Formula & Symmetry & Method & Result \\
\hline
Sc$_{3}$Au & #223 & PET-OMat-S (machine-learned potential) & bulk modulus B 73 GPa \\
Rb$_{2}$PtS$_{2}$ & #71 & HSE06 hybrid DFT & ΔE$_{f}$ -1.06 eV per atom \\